LMBJ gives orthorhombic TiSnHf2O8 (Cmm2, No. 35) a computed direct band gap of 3.733 eV.
GGA-PBEsol predicts that tetragonal Ti2O (P4_2/mnm, No. 136) (on the lattice of Zr2O) has a DOS near EF (about ±0.2 eV) of 0.923 states/eV per atom, a direction-averaged ωp of 3.074 eV, a basal-plane Drude plasma energy ħω_p of 3.035 eV, a c-axis Drude plasma frequency of 3.149 eV, a bulk resistivity × MFP, directional mean of 14.06 10⁻¹⁶ Ω m² and a resistivity–mean free path product in the basal plane of 14.38 10⁻¹⁶ Ω m².
PET-OMat-S (machine-learned potential) predicts that rhombohedral SnInAg2Sb2 (R3m, No. 160) (-2.25% uniaxial strain along [0001]) has an energy difference ΔE with respect to the unstrained lattice of 1.036 meV per atom and a σ_uniaxial (tensile > 0) of -0.522 GPa.
r²SCAN gives Ni2MgSb (Fm-3m) (remark: without LO-TO splitting) an ω_max(Γ) of 282 cm^-1.